DFT results

When atomic O adsorbed on bare Re(0001) (coverage 0.95 per nm²) is calculated with r²SCAN+rVV10, the d_min(O_ads-Re_surf) is 2.01 angstrom.